At the r2SCAN+rVV10 level, Cu$_{4}$NaS$_{4}$ [P$\bar{3}$m1] shows a mass density of 4.54 g cm⁻³, a decomposition energy ΔE$_{d}$ (compound minus competing phases) of 7 meV per atom, a cohesive energy per atom of 3.81 eV/atom and a N(E$_{F}$) of 0.24 per eV per atom. At the r2SCAN+rVV10 level, In$_{2}$TeSe$_{2}$ [I4$_{1}$md] shows a mass density of 5.04 g cm⁻³, a decomposition energy ΔE$_{d}$ (compound minus competing phases) of 7 meV per atom and a cohesive energy per atom of 3.22 eV/atom.